## bare Cu(111) versus methylated amorphous SiO2 (a model of SiOCH), with 2.8 Si-CH3 and 1.4 OH per nm², initial uptake of tricarbonyl(2,3-dimethylbutadiene)ruthenium after the inhibitor 3-hexyne (100 Pa; a full layer wherever it stays), precursor at 10 Pa
transition-state theory on r2SCAN+rVV10 (no better than guessing on published processes) results
remark: this method missed its lab check on sticking probabilities; first steps on ideal surfaces, not a film's selectivity; one patch of a glass that a learned potential made; the limits are for a further step that takes 1 s or no time; the slab may have a lower form; this approach missed its lab check on selectivity; uptake on Cu(111) may be too low; uptake on SiOCH may be too low
lower limit of log10 of the uptake rate on Cu(111) over that on SiOCH (250 °C): -11.3
lower limit of log10 of the uptake rate on Cu(111) over that on SiOCH (350 °C): -11.7
upper limit of log10 of the uptake rate on Cu(111) over that on SiOCH (250 °C): -7.2
upper limit of log10 of the uptake rate on Cu(111) over that on SiOCH (350 °C): -4.9